compound  symmetry  case  method  remark  result
the gas-phase dissociative ionization e⁻ + ClCO → CCl + O⁺ + 2 e⁻  -  -  CCSD(T)//ωB97X-D3(BJ)  not checked against measurements  thermodynamic threshold energy at 0 K 20.64 eV
bare Ru(0001)  -  reaction [C4H9S]* + Hf(NMe2)4 → NMe2* + [C4H9S]Hf(NMe2)3 (Hf(NMe2)4 = tetrakis(dimethylamido)hafnium) at a full inhibitor layer of butanethiol (bound by BuSH → C4H9S* + ½ H2; 5.7 per nm²), 1.57 nm² cell, gas at 10 Pa  transition-state theory on r²SCAN+rVV10  not checked against measurements; a surface atom is drawn up, over an unknown barrier; an inhibitor lifts off the surface, over an unknown barrier; from a constrained structure, not a true saddle; the final products' energy is unknown; with estimated vibrations  log10 of the net rate per site in s⁻¹ at 150 °C, for this reaction in the absence of competing ones -62.2; log10 of the net rate per site in s⁻¹ at 250 °C, for this reaction in the absence of competing ones -51.6; log10 of the net rate per site in s⁻¹ at 350 °C, for this reaction in the absence of competing ones -44.4
m-HfO2  -  Ti in an interstitial position, net spin 0 μB at charge +2 and 1 μB at charge +1  HSE06 + one-dimensional multiphonon theory  the spin is unsure; a lower electronic state was found; other routes probably dominate; depends on where the coupling is taken; such values missed their lab check badly, and real capture can be far faster  electron capture cross section by direct multiphonon emission at 300 K for the defect in charge state +2 6e-19 cm²; electron capture cross section by direct multiphonon emission at 150 K for the defect in charge state +2 6.2e-19 cm²; electron capture cross section by direct multiphonon emission at 450 K for the defect in charge state +2 7.8e-19 cm²; electron capture coefficient Cn at 300 K by direct multiphonon capture, initial charge state +2 5.7e-12 cm³/s; local Arrhenius activation energy of the electron-capture cross-section σn at about 300 K, trap charge +2 before capture 0.01 eV
symmetric Σ57 (871) tilt boundary about [-111] in bcc-Ta  -  -  RPBE  the same calculation in r2SCAN missed its lab check; may depend on the cell's size  grain-boundary energy, γGB 0.872 J/m²
Si2I6 in the solid state  -  molecular crystal, space group R-3, 1 formula unit per primitive cell  r²SCAN+rVV10//rev-vdW-DF2  the same calculation in rev-vdW-DF2 missed its lab check on differences between like compounds; melting and decomposition are ignored  log₁₀(P_sat/Pa) at 25 °C -2.5; log₁₀(P_sat/Pa) at 125 °C 2.0; log₁₀(P_sat/Pa) at 175 °C 3.4; log₁₀(P_sat/Pa) at 225 °C 4.5; subl. temp. (VP = 1 mmHg) 403 K
amorphous Ga-Zn oxide (Ga:Zn = 1:5)  -  H atom (neighbours Ga at 1.59 Å (which has 3 O), Zn at 1.82 Å (3 O); nearest O at 2.62 and 2.88 Å) at an O vacancy holding two H (charge +1; as two H on metals; the missing O was bonded to 2 Ga and 1 Zn; nearest metals Ga at 1.7 Å, Zn at 1.8 Å, Ga at 2.9 Å, Zn at 3.5 Å and Zn at 3.5 Å)  DFT-r2SCAN  a learned potential made the glass; this form is never the stable one in HSE06  isotropic hyperfine coupling a_iso(¹H) 45.1 MHz; smallest-magnitude principal value of the ¹H hyperfine tensor 42.3 MHz; principal hyperfine parameter Aii of ¹H (second largest in magnitude) 43.8 MHz; ¹H HFCC (largest-magnitude principal component) 49.3 MHz
one Sb atom on free-standing monolayer h-BN with a four-atom hole (one N and its three neighbours)  -  where it lands  r²SCAN+rVV10  -  electrons lost by Sb according to Bader charge analysis 1.68 e; μ_Sb (Hirshfeld) 0.01 μB; spin moment of the whole cell (N↑ − N↓) 1 μB; nearest-neighbor Sb–N distance 1.97 Å
amorphous Si3N4 with 4.3 NH2 and 4.3 NH per nm²  -  reaction N-H* + HfCl4 → N-HfCl3* + HCl at a full inhibitor layer of CF3COOH (bound by CF3COOH + NH2* → C2O2F3* + NH3; 3.4 per nm²), 1.16 nm² cell, gas at 10 Pa  transition-state theory on HSE06-D3(BJ)//r²SCAN+rVV10  not checked against measurements; from a constrained structure, not a true saddle; its edge-sharing tetrahedra may be unusually reactive; one patch of a glass that a learned potential made; the slab has a lower form; with estimated vibrations  log10 of the net rate per site in s⁻¹ at 150 °C, for this reaction in the absence of competing ones -6.1; log10 of the net rate per site in s⁻¹ at 250 °C, for this reaction in the absence of competing ones -5.3; log10 of the net rate per site in s⁻¹ at 350 °C, for this reaction in the absence of competing ones -4.8
tetragonal Al3Zr intermetallic  No. 139  Cl dopant on an Al site, the 4e Al site, D023 structure  DFT-r2SCAN  -  Ω_rel (supercell size: 200 sites) 5.1 Å^3; nearest defect atom–Zr distance 2.76 Å; off-center displacement of the Cl defect atom 0.13 Å; Q_Bader(Cl), defect atom -0.94 e
diamond cubic Si  Fd-3m  As on Si's site next to interstitial F, charge +1, spin 1/2, about Cs symmetry, nucleus: As with 4 Si at 2.39 to 2.42 Å, part of the defect, 2.4 Å from the atom with the most spin  PBEsol on HSE06 geometries  this charge is never the stable one; probably depends on the cell's size  ⁷⁵As NQCC -29.4 MHz; N↑ − N↓ in the atom's Voronoi cell 0.040 electrons
LiNbO3-type LiTaO3  -  Ru in an interstitial position, with the pure elements as reservoirs  DFT-HSE06  a lower state may be missing; an unsure finite-size correction; a hybrid suits this metal reservoir poorly; not checked against measurements  energy of formation for net charge +5 with the electron chemical potential at the VBM -10.87 eV
amorphous Al3O3N  -  reaction Al-O + H2O → Al-OH + H-O of one molecule with one Al-O bond, at one 1.85 Å bond picked for a low transition state, with the attacked Al bonded to 4 O and 1 N, and the leaving O to 3 Al at angles of 132° and 139° to the bond  PBE0-D3(BJ) on r²SCAN+rVV10 geometries  a learned potential made the glass  calculated electronic gap of the cell at k = 0 before the gas molecule enters 5.35 eV; calculated zone-centre energy gap of the cell before the neighbouring molecule reacts 5.29 eV; calculated Eg(Γ) of the product cell 5.49 eV